Computed values

Compound, System, Theory, Remark, Core-electron binding energy shift ΔCEBE of In 3d from the In mean in the defect-free film [eV]
amorphous form of InGaZnO₄, "In atom (with a share of the trapped electrons; neighbours O at 2.17, 2.19, 2.26, 2.37 and 2.55 Å; nearest metal Ga at 2.79 Å; 3.07 Å from the defect) at interstitial H (charge -1; as a hydroxyl; nearest metals Ga at 2.6 Å, Zn at 2.6 Å, Zn at 2.8 Å, In at 2.9 Å and In at 3.1 Å)", LAK ΔSCF on r2SCAN geometries, "not checked against measurements; a learned potential made the glass; metals trap two of the electrons, and in HSE06 such forms are almost never as stable as charge +1; without the cell's charged background, about 0.2 eV higher per unit of positive charge", 0.00